First-principles data

crystal, theory, remark, "energy relative to ½ N2, at its deepest site [eV]", energy of the deepest site relative to adsorption on the pristine sheet [eV]
"single N atom on free-standing nanoporous graphene (one hexagon of six C atoms removed, 6 pore-edge atoms substituted by O)", rev-vdW-DF2 on r2SCAN+rVV10 geometries, barely checked against measurements; bonds of the sheet break open; new bonds form within the sheet, 1.80, -2.53